formula  space group  functional  result  measured
monoclinic Sr3PdBi3  C2/m, #12  HSE06  calculated band gap 0.00 eV  -
triclinic C11H10Cl2N2O4  P-1, #2  r2SCAN+rVV10  formation energy -0.34 eV per atom  -
monoclinic Mg8Rh2Cu  C2/m, #12  r²SCAN  mean Bader basin volume (Mg) 7.3 Å³; mean Bader basin volume (Rh) 47.7 Å³; mean Bader basin volume (Cu) 41.2 Å³  -
Na4GeSe4·14H2O  C2  r2SCAN+rVV10  shear modulus 8.8 GPa; Young's modulus 23.4 GPa; Poisson ratio 0.33; density 2.29 g/cm³; hydrostatic bulk modulus 22.8 GPa; universal anisotropy index 0.13  Na4GeSe4(H2O)14 (monoclinic): density = 2.173 g/cm³ (calculated from X-ray cell)